Relaxed structures from a DFT study of interstitial H near the interface of Si3N4 on Si(001)

They can include metastable forms and reference structures, such as a clean host or a free molecule. Learned potentials proposed many of the starting structures, and made any amorphous part.

A periodic cell (H37N144Si326, charge -1), relaxed in HSE06:
507
Lattice="11.5491 11.5491 0 -11.5491 11.5491 0 0.5542 0.4135 28.1478" pbc="T T T"
Si -5.012 8.932 0.049
H -4.34 14.011 0.043
N 6.878 15.062 0.037
N -0.14 5.013 0.117
N 8.477 8.556 0.075
Si 6.719 8.862 0.118
N -5.016 10.619 0.124
N 6.613 10.568 0.143
N -4.66 14.982 0.086
N -0.098 16.485 0.149
H -3.668 18.319 0.06
H 0.089 5.986 0.271
H 0.116 17.466 0.275
N 4.173 11.648 0.496
N -7.492 15.495 0.483
N 4.056 15.471 0.477
N -7.388 11.775 0.585
Si -1.829 11.972 0.804
Si 9.719 11.976 0.788
Si -1.848 8.459 0.948
Si -1.625 4.539 0.982
Si -1.58 16.036 1.029
Si 2.507 14.965 1.139
Si -1.664 20.001 1.062
Si 2.502 3.465 1.155
Si 2.575 11.452 1.183
Si -5.894 15.323 1.235
Si 5.657 15.322 1.218
Si -8.99 11.525 1.252
Si 2.891 7.702 1.359
Si 5.657 11.344 1.37
Si -5.906 11.399 1.422
Si 2.823 19.253 1.373
Si -6.335 7.811 1.579
Si 5.287 7.818 1.617
Si -1.583 2.342 2.21
Si -1.563 13.868 2.244
Si 2.155 5.654 2.359
Si -1.77 6.378 2.372
Si 2.15 17.173 2.364
Si -1.705 17.893 2.414
Si -5.645 5.782 2.519
Si -1.901 10.18 2.484
Si 9.705 10.209 2.536
Si -5.631 17.323 2.541
Si -9.368 9.636 2.596
Si 2.191 9.611 2.58
Si -5.558 13.444 2.602
Si 5.988 13.414 2.552
Si 2.294 13.292 2.679
Si -9.27 13.356 2.717
Si -5.82 9.665 2.943
Si 5.739 9.675 2.967
Si 0.2 6.046 3.697
Si -3.505 13.691 3.74
Si 8.032 13.684 3.711
Si 0.228 17.565 3.742
Si 0.205 2.138 3.789
Si -3.659 6.038 3.778
Si 0.121 9.861 3.765
Si 0.236 13.659 3.79
Si -3.634 17.579 3.787
Si 0.142 21.438 3.822
Si 3.993 5.749 3.907
Si 3.988 17.301 3.898
Si -3.709 9.838 3.958
Si 7.861 9.837 3.964
Si 4.158 13.455 4.048
Si -7.4 13.465 4.08
Si -7.693 9.727 4.236
Si 3.854 9.735 4.237
Si -3.614 4.056 5.11
Si 0.19 4.101 5.109
Si 0.18 7.912 5.144
Si -3.6 15.612 5.131
Si 0.211 15.619 5.128
Si 0.193 0.232 5.226
Si -3.686 7.875 5.246
Si 7.872 7.873 5.248
Si 0.182 11.748 5.2
Si -3.644 11.805 5.238
Si 7.912 11.808 5.232
Si 0.192 19.458 5.162
Si 3.963 7.691 5.32
Si -7.495 15.463 5.324
Si 4.059 15.451 5.302
Si 3.963 19.236 5.324
Si -7.535 11.66 5.515
Si 4.013 11.666 5.508
Si -1.716 4.048 6.513
Si -1.702 15.588 6.526
Si 2.066 4.024 6.572
Si -5.608 7.832 6.604
Si 2.035 7.841 6.615
Si 5.943 7.832 6.6
Si -1.729 7.851 6.555
Si -1.726 11.717 6.606
Si 9.823 11.727 6.612
Si -5.516 15.572 6.569
Si 2.084 15.562 6.577
Si 6.03 15.566 6.559
Si -1.724 19.399 6.562
Si 2.041 19.388 6.628
Si -5.525 11.728 6.696
Si 2.023 11.744 6.701
Si 6.026 11.728 6.689
Si -9.519 11.755 6.718
Si -1.729 2.148 7.924
Si -1.733 5.94 7.934
Si -1.728 13.687 7.927
Si -1.725 17.487 7.94
Si 2.049 2.158 8.006
Si -5.575 5.922 7.958
Si 2.059 5.929 7.963
Si -5.57 9.749 7.982
Si 5.98 9.749 7.976
Si -9.472 9.762 7.988
Si -1.735 9.76 7.956
Si 2.076 9.76 7.981
Si -5.563 13.691 7.989
Si 2.048 13.692 8.002
Si 5.986 13.689 7.984
Si -5.574 17.477 7.962
Si 2.066 17.471 7.967
Si -1.733 21.312 7.957
Si -3.658 5.946 9.31
Si 0.165 5.931 9.337
Si 4.015 5.957 9.287
Si -3.658 9.737 9.343
Si 7.892 9.738 9.342
Si -7.522 9.774 9.314
Si 4.027 9.772 9.308
Si -7.531 13.709 9.306
Si -3.632 13.698 9.323
Si 4.018 13.699 9.302
Si 7.916 13.7 9.32
Si -3.654 17.495 9.312
Si 0.17 17.479 9.341
Si 4.018 17.503 9.289
Si 0.141 2.151 9.358
Si 0.174 9.744 9.355
Si 0.143 13.697 9.359
Si 0.173 21.293 9.359
Si -7.529 11.736 10.6
Si -3.656 11.733 10.606
Si 0.169 11.724 10.631
Si 4.023 11.732 10.599
Si 7.895 11.733 10.603
Si 11.719 11.725 10.632
Si -3.667 4.068 10.716
Si 0.168 4.064 10.746
Si 4.003 4.077 10.687
Si -3.676 7.817 10.739
Si 0.179 7.817 10.747
Si 4.019 7.846 10.701
Si -3.667 15.618 10.717
Si 0.167 15.612 10.747
Si 4.002 15.619 10.684
Si -3.673 19.367 10.74
Si 4.018 19.394 10.702
Si 0.18 19.366 10.751
Si -5.598 11.779 11.924
Si 5.956 11.776 11.923
Si -1.752 11.679 11.969
Si 9.799 11.675 11.968
Si -9.443 11.758 11.96
Si 2.106 11.759 11.957
Si -5.631 15.644 12.046
Si 5.917 15.639 12.043
Si -1.752 4.078 12.091
Si 2.112 4.085 12.098
Si -5.63 7.833 12.1
Si -1.753 7.79 12.105
Si 2.12 7.833 12.12
Si 5.922 7.832 12.1
Si -1.754 15.631 12.093
Si 2.111 15.636 12.096
Si -1.752 19.338 12.109
Si 2.12 19.385 12.123
Si -5.575 9.877 13.274
Si 2.073 9.86 13.325
Si 5.983 9.875 13.275
Si -1.748 13.62 13.265
Si 9.807 13.614 13.263
Si -5.669 13.685 13.312
Si 5.884 13.682 13.311
Si 2.072 21.411 13.333
Si 2.146 2.109 13.354
Si -1.761 9.766 13.352
Si 9.795 9.764 13.356
Si 2.143 13.661 13.35
Si -1.749 5.926 13.589
Si 2.139 5.937 13.602
Si 5.884 5.921 13.564
Si -1.753 17.477 13.597
Si 2.135 17.489 13.601
Si 5.88 17.468 13.558
Si -3.701 13.591 14.527
Si 7.856 13.582 14.525
Si 0.176 2.03 14.59
Si -7.503 10.032 14.57
Si 4.048 10.031 14.559
Si 0.172 13.592 14.588
Si 7.864 9.747 14.681
Si -3.694 9.754 14.676
Si 0.153 9.79 14.702
Si 0.154 21.337 14.716
Si -7.524 13.755 14.791
Si 4.023 13.759 14.783
Si -3.738 5.859 14.913
Si -3.74 17.41 14.93
Si 0.208 5.931 14.982
Si 0.206 17.489 14.986
Si 4.025 5.933 15.112
Si 4.02 17.487 15.108
Si -3.716 11.742 15.915
Si 7.85 11.734 15.917
Si -7.443 8.233 15.971
Si 4.116 8.232 15.962
Si 0.078 11.741 16.003
Si 11.635 11.736 16.02
Si 0.169 3.796 16.092
Si -3.791 7.88 16.138
Si -7.54 11.842 16.124
Si 4.005 11.843 16.108
Si -3.693 15.304 16.086
Si 7.87 15.307 16.069
Si 0.16 15.358 16.095
Si 7.77 7.884 16.16
Si 0.276 7.991 16.232
Si 0.275 19.542 16.251
Si -7.553 15.367 16.576
Si 3.989 15.38 16.561
H -1.949 9.823 17.094
H 9.609 9.82 17.136
Si -1.751 3.161 17.281
Si -1.821 8.334 17.286
Si -1.879 12.249 17.263
Si 9.68 12.237 17.286
Si -1.761 14.721 17.286
Si -1.813 19.881 17.329
Si 2.347 8.695 17.369
Si -5.528 11.726 17.391
Si 6.02 11.728 17.365
Si -9.562 11.798 17.393
Si 1.977 11.807 17.37
Si 2.343 20.246 17.392
Si -5.655 8.549 17.458
Si 5.894 8.552 17.463
Si 6.164 14.806 17.622
Si 1.81 3.312 17.725
Si -5.383 14.784 17.663
Si 1.802 14.881 17.722
N -5.471 10.151 18.163
N 6.068 10.161 18.16
N 2.089 10.261 18.216
N -9.441 10.262 18.252
N 6.266 13.144 18.409
N 1.608 13.211 18.444
N 1.632 1.65 18.47
N 2.769 7.431 18.501
N -5.278 13.12 18.468
N 2.763 19.003 18.541
N -5.909 7.406 18.738
N 5.635 7.403 18.739
H -5.174 6.711 18.823
H 6.379 6.721 18.838
H 0.023 7.154 18.804
N -1.734 4.008 18.864
N 1.34 4.518 18.931
H -4.738 10.11 18.88
H 6.784 10.124 18.893
N -1.75 15.561 18.876
N 6.657 15.916 18.923
N 1.336 16.087 18.94
H 0.033 18.756 18.883
N -4.897 15.9 18.959
N 4.019 5.109 19.428
Si 4.161 6.845 19.4
N -0.449 9.903 19.395
Si -1.646 11.167 19.37
Si 9.941 11.156 19.403
N 4.016 16.678 19.421
Si 4.167 18.408 19.408
N -0.406 21.441 19.43
Si 1.336 7.315 19.461
Si 1.352 18.901 19.534
Si -1.755 8.726 19.594
Si -1.719 20.272 19.646
Si -3.317 4.085 19.659
Si 1.213 10.159 19.738
Si -3.322 15.632 19.691
Si -0.213 4.251 19.761
Si -0.221 15.809 19.761
Si 1.252 21.714 19.789
Si 0.797 1.379 20.041
Si 0.758 12.929 20.005
N -2.818 10.089 20.101
N 8.783 10.087 20.154
N -0.903 12.438 20.179
N 10.69 12.431 20.198
Si -5.137 13.267 20.231
Si 6.399 13.293 20.162
Si -6.179 15.881 20.205
Si 5.378 15.896 20.171
Si 2.473 4.899 20.255
Si 2.475 16.462 20.257
H -1.522 13.213 20.382
H 10.069 13.2 20.42
N 1.586 8.722 20.461
N 1.636 20.295 20.545
N -3.724 14.189 20.628
N 7.825 14.188 20.582
N 0.494 14.477 20.64
N 0.52 2.934 20.659
N 1.565 11.551 20.741
N -6.44 14.286 20.722
N 5.098 14.307 20.666
N 1.713 6.331 20.757
H 3.916 10.284 20.758
N -9.942 11.552 20.801
N 1.738 17.896 20.81
H -7.549 10.272 20.889
N -2.292 7.767 20.956
H -5.462 8.691 21.047
H 6.145 8.667 21.03
N -2.25 19.315 21.011
N -3.147 5.05 21.078
N -3.152 16.607 21.111
N 4.109 7.195 21.171
N 4.147 18.737 21.181
N -0.604 5.059 21.275
N -0.598 16.615 21.276
N 5.971 12.163 21.405
Si 2.515 7.726 21.468
N -5.56 12.143 21.52
Si 2.57 19.282 21.527
H -5.021 5.821 21.607
Si -3.224 9.226 21.575
Si 8.354 9.229 21.63
N 5.784 16.689 21.649
H -5.018 17.362 21.625
Si -1.955 6.163 21.687
N -4.946 9.254 21.719
N 6.622 9.286 21.681
N -5.782 16.704 21.667
Si -1.946 17.706 21.72
N 3.089 4.414 21.819
N 3.946 10.431 21.765
N 3.094 15.943 21.807
N -7.558 10.428 21.896
Si -0.3 3.48 22.045
Si -0.3 15.031 22.036
Si -3.235 15.145 22.015
Si 8.317 15.13 21.976
Si 4.893 13.383 22.121
Si 4.274 5.753 22.225
Si 5.657 10.64 22.166
Si -8.894 11.501 22.237
Si 2.624 11.505 22.159
Si -6.662 13.373 22.176
Si 4.283 17.265 22.209
Si -5.851 10.604 22.301
N 3.177 13.143 22.327
N -1.76 2.743 22.358
H -0.046 8.643 22.408
N -8.377 13.153 22.369
N -1.759 14.312 22.379
H 0.038 20.3 22.52
Si 2.509 3.14 22.843
H -0.592 11.563 22.791
H 11.014 11.554 22.841
Si 2.513 14.666 22.824
N -0.36 7.861 22.97
N 2.244 8.082 23.026
N -0.236 19.501 23.076
N 2.415 19.637 23.112
N 0.826 3.052 23.22
N -2.622 9.541 23.21
N 0.831 14.599 23.2
N 8.977 9.514 23.263
N -2.338 6.405 23.407
N -2.25 17.952 23.46
N 1.966 10.884 23.693
N 8.012 15.33 23.687
N -3.526 15.353 23.728
Si -1.813 8.068 23.81
N -9.449 10.854 23.805
N 5.878 10.969 23.839
N -0.731 11.54 23.798
N 10.891 11.505 23.849
N -6.112 13.606 23.834
N 5.472 13.662 23.767
N 4.232 5.999 23.937
Si 1.002 7.372 23.874
N -3.345 12.506 23.872
N 8.235 12.45 23.874
Si 9.115 13.924 23.888
Si -2.424 13.954 23.91
N 4.217 17.483 23.919
Si -1.715 19.618 23.885
N -5.498 10.84 24.012
Si 1.124 18.982 23.952
N 1.359 5.764 24.113
N 1.371 17.339 24.114
H 4.149 7.992 24.236
Si 2.436 9.29 24.202
Si 9.231 11.035 24.233
Si -2.374 11.075 24.173
H 4.442 19.476 24.25
Si 2.68 20.812 24.305
N 3.088 3.555 24.382
Si 6.568 12.44 24.398
N 3.074 15.06 24.379
Si -3.181 5.294 24.475
H 6.351 8.643 24.501
Si -4.973 12.45 24.461
H 0.607 16.834 24.549
Si -3.13 16.852 24.539
H 0.635 5.235 24.593
N 4.002 8.925 24.604
N -7.238 8.835 24.68
Si 0.731 11.565 24.736
Si 0.449 2.747 24.844
Si 2.85 5.231 24.764
Si 0.467 14.302 24.828
Si 2.831 16.734 24.759
Si 0.805 23.088 24.792
N -4.523 6.265 24.906
Si 5.442 9.702 24.939
N -1.258 2.521 25.049
Si 5.477 17.166 25.031
N -4.448 17.811 25.011
Si 5.512 5.715 25.068
N -1.239 14.058 25.063
Si 4.475 14.317 25.051
Si -7.078 14.38 25.087
N 1.234 8.44 25.218
Si -5.996 9.781 25.293
N 1.454 19.991 25.33
N 1.304 1.489 25.544
N -1.533 8.391 25.526
N 1.296 13.021 25.512
N -1.368 19.916 25.606
N -2.787 10.823 25.849
N -6.328 15.736 25.799
N 5.216 15.665 25.801
N 0.4 4.076 25.924
N 8.846 10.757 25.898
N 0.424 15.623 25.906
N -2.44 4.873 26.004
N 0.294 10.722 26.112
N -2.402 16.39 26.07
Si -1.247 3.711 26.246
Si 0.02 9.049 26.213
N 6.609 12.522 26.15
N -4.977 12.564 26.205
N 3.955 13.174 26.248
N 0.379 22.257 26.17
N -4.599 8.823 26.291
Si -2.786 9.215 26.349
N -7.613 13.302 26.327
Si -1.205 15.235 26.274
Si 0.178 20.579 26.291
N 4.948 10.436 26.414
N 2.817 5.363 26.508
Si -4.796 7.051 26.452
Si 8.918 9.147 26.49
N -6.811 10.591 26.521
N 2.818 16.87 26.501
N 5.227 6.551 26.632
Si 6.858 7.033 26.591
N 7.248 8.681 26.597
N 5.179 18.046 26.578
H 4.267 9.85 26.875
Si 5.083 12.043 26.911
Si 2.346 13.206 26.9
H -7.523 10.05 26.99
Si -3.562 11.921 27.041
Si 8.013 11.869 27.021
Si -6.514 12.191 27.01
Si -9.231 13.278 26.951
Si 4.451 5.093 27.096
Si 4.44 16.587 27.082
Si 1.427 4.578 27.174
Si 1.447 16.07 27.17
H -1.325 3.226 27.625
H -1.219 14.724 27.646
Si -2.963 5.071 27.675
N -3.768 6.567 27.695
Si 0.442 11.056 27.794
Si -2.928 16.529 27.753
Si 0.489 22.615 27.845
N -2.514 12.831 27.917
N 9.042 12.831 27.892
N 2.12 14.674 27.911
N -3.737 17.997 27.877
N 2.078 3.191 27.951
N 0.013 9.242 27.981
N 2.041 11.833 27.96
N -9.493 11.902 28.012
H -3.179 7.3 28.075
H 3.054 8.305 28.082
N -2.733 8.986 28.059
H 7.762 14.506 28.111
H 3.017 19.847 28.087
N 0.183 20.795 28.068
